Calculated properties

compound & case & method & remark & bond strength (BDE, 0 K) [eV] \\
\hline
gas-phase dissociation n-C4H10 → nBu + H & parent molecule: butane & PBE0-D3(BJ)//ωB97X-D3(BJ) & not checked against measurements & 4.13 \\